Calculated properties

CaBi2NiO6 [P21/c] by r2SCAN+U → theoretical direct gap E_g^dir 1.19 eV, theoretical band gap with SOC 1.06 eV, theoretical spin-orbit-corrected direct band-gap energy 1.15 eV
C14H32Br6P2Se [P-1, #2] by r2SCAN+rVV10 → theoretical direct gap E_g^dir 2.34 eV
Zr3GeO8 [I-42m, #121] by GW (G0W0@r2SCAN) → theoretical direct gap E_g^dir 6.36 eV, quasiparticle weight at the valence band maximum 0.77, QP renormalization factor Z_CBM 0.81, theoretical band gap with SOC 6.15 eV, theoretical spin-orbit-corrected direct band-gap energy 6.34 eV
Lu2CAt2 [P-3m1] by HSE06 → theoretical direct gap E_g^dir 1.74 eV, theoretical band gap with SOC 0.00 eV